Simulation summary

With r2SCAN on r2SCAN+rVV10 geometries, we obtain for a W atom (in Cl3W; bonded to 3 Cl, and to 4 Cu of the surface) of the adsorbed product of the step WCl4* → WCl3* + Cl* (earlier: WCl5 dissociates at its bond to Cl) on bare Cu(111) (coverage 1.14 per nm²) (remark: the product may have lower forms) an initial-state Bader charge of W (no core hole) of 1.44 e, a Bader charge of W with the core hole (hole charge included) of 1.07 e, an on-site spin magnetic moment μs of W (ground state, no core hole) of 1.17 μ_B, a local spin moment ms(W) with the core hole present of 1.41 μ_B and a core-hole-induced increase in the adsorbate's Bader electron count (overestimates CT) of 1.20.